Simulation summary

formula & space group & method & remark & result \\
\hline
LaCeNiCu2 & Cmcm & DFT-PBEsol & the magnetic order is undecided & max. atomic moment 0.12 Bohr magnetons; Js 0.02 T; absolute value of the spin polarization at EF 8 %; energy of the lowest non-ferromagnetic order relative to the ferromagnetic state 0.0 meV per magnetic atom \\
Ba2Ca3Si2N6 & P-1 & DFT-r2SCAN & - & crystal density 4.24 g/cm³; decomposition energy (negative if stable) 43 meV atom⁻¹; E_coh per atom 4.95 eV/atom \\
La3Cu3Bi4 & I-43d & HSEsol & - & calculated band gap Eg 0.51 eV \\
TaMnCo2 & Fm-3m & DFT-r2SCAN & - & heat of formation -0.29 eV/atom \\